Calculated properties

r2SCAN+rVV10 run on wurtzite ZnO with Mg on 66.7% of the cation sites, (0001) film at -2% biaxial strain, one quasi-random Mg32Zn16O48 cell (remark: not checked against measurements) finished: unit-cell parameter a = 3.192 Å, c-axis lattice parameter = 5.218 Å
HSE06-D3(BJ)//r2SCAN+rVV10 run on δ-ZnCl2 cut to expose its (100) plane, reaction Zn* + Cl* + C2H6(g) → Zn(C2H5)* + HCl(g) at a top Zn atom (originally bonded to 4 Cl), periodic surface cell, 1.82 nm² in area (remark: not checked against measurements) finished: reaction energy ΔE for taking up the ligand = 2.23 eV
CCSD(T) with measured sublimation enthalpies run on the reaction MoH2Cp2(g) + 2 CH3CH(CH3)OH(g) → Mo(s) + 2 cyclo[CH2CH2CH2CHCH](g) + 2 CH3C(CH3)O(g) finished: enthalpy of reaction at 298 K = -0.93 eV
r²SCAN run on Al/Ta co-doped tetragonal Hf0.5Zr0.5O2 (P42/nmc) with 12.5% Al and 12.5% Ta on the cation sites, zero stress, one Hf12Zr12Al4Ta4O64 special quasirandom structure (SQS) (remark: the same calculation in r2SCAN+rVV10 missed its lab check; the tetragonal cell is distorted, and is tetragonal only on average) finished: ΔE vs. Pca2_1 = -7.7 meV per formula unit
HSE06 run on N dangling bond (backed by three Al) near the interface of Al2O3 on Al0.25Ga0.75N(0001), defect 1.3 Å deep in Al0.25Ga0.75N from Al2O3/Al0.25Ga0.75N interface 2, (000-1) N face, EF − EV = 0 in Al0.25Ga0.75N, vs. molecular H2 (remark: one site in one model; not checked against measurements) finished: formation energy relative to the H-passivated site (q = +1) = 1.89 eV, formation energy relative to the H-passivated site (q = 0) = 2.56 eV, formation energy relative to the H-passivated site (q = -1) = 4.06 eV
r2SCAN+rVV10 run on clean m-HfO2(001), surface Hf atom (bonded to 6 O; 0.9 Å below the adsorbate-free surface's top heavy atom) beside reacted H2S (split into SH (on Hf) and H (on O)), adsorbate coverage of 0.95 per nm² (remark: the surface is metastable, as it has a lower form; other products may be lower) finished: distance from Hf to its nearest bonded O neighbour = 2.04 Å, longest Hf-O bond distance = 2.24 Å
r2SCAN+rVV10 run on low-cristobalite SiO2(101) carrying 4.9 single silanol (≡Si–OH) sites per nm², etch step (*O)3SiCl + H2O(g) → (*O)2SiCl(OH) + *OH (H2O breaking the Si-O back bond), simulation box with 1.63 nm² in-plane area (remark: this method missed its lab check on barriers; a higher saddle may lie on the way) finished: activation energy from the adsorbed state = 1.70 eV, E(TS) − E(separated reactants) = 1.03 eV, reverse barrier height = 1.14 eV
GGA-PBEsol run on MoSi2, surface step with line direction [3-31] on the (110) plane, C11b structure, unreconstructed, one layer high, from the vicinal (5 4 -3) surface with terraces 10.2 Å wide, mean over the Si atoms with 6 neighbours within 3.13 Å finished: outward displacement from the bulk position normal to the vicinal surface = -0.09 Å, mean bond strain with respect to the bulk crystal = -1.1 %
r2SCAN+rVV10 run on clean NiSi(010) slab (Miller indices referred to the Pnma cell with b shortest), surface Ni atom (bonded to 4 Si, and to Cl and Mo of the adsorbate; 0.4 Å above the adsorbate-free surface's top heavy atom) beside intact adsorbed MoO2Cl2, adsorbate coverage of 0.89 per nm² (remark: the thin slab distorts; the surface is metastable, as it has a lower form) finished: distance from Ni to its nearest bonded Si neighbour = 2.25 Å, longest Ni-Si bond distance = 2.40 Å, Ni–Cl bond length to the adsorbate = 2.29 Å, Ni–Mo bond length to the adsorbate = 2.62 Å
rev-vdW-DF2 run on solid HfBr4, molecular crystal, space group Pa-3, 8 formula units per primitive cell, hypothetical packing copied from the Ti analogue (remark: the real compound may be bridged, and far less volatile) finished: dens. = 4.460 g/cm3, lattice constant = 11.405 Å, lowest Γ-point optical phonon wavenumber = 21 cm-1
HSE06 run on monoclinic (P21/c) ZrO2 with Ga on 6.25% of the cation sites, Sc on 6.25% of the cation sites and compensating vacancies on 3.12% of the O sites, stress-free, one quasi-random Zr28Ga2Sc2O62 cell (remark: not checked against measurements) finished: theoretical VBM–CBM gap (counting any defect levels) = 5.2 eV
transition-state theory on RPBE//r2SCAN+rVV10 run on clean Ge(111)-2×2 with adatoms, reaction Si2H6(g) → Si2H5* + H* (dissociative adsorption; Si2H5 goes to the Ge rest atom and H to the Ge adatom) at an adatom and the nearest rest atom (bare Ge and bare Ge), 1.66 nm² cell (remark: r2SCAN+rVV10 missed its lab check on barriers; a lower path may exist) finished: log10 of the rate in s⁻¹ per unoccupied site for gas-phase reactant at 1 Torr crossing the barrier at 300 °C = -7.7, log10 of the rate in s⁻¹ per unoccupied site for gas-phase reactant at 1 Torr crossing the barrier at 400 °C = -6.3, log10 of the rate in s⁻¹ per unoccupied site for gas-phase reactant at 1 Torr crossing the barrier at 500 °C = -5.2